{"formula": "Si3GeC2", "sg": "Cc", "case": "(010) surface, 5.1 Å film", "xc": "MS2", "remark": "doubtful: it includes the strain energy of another functional's geometry", "γ_surf [J m-2]": 1.63}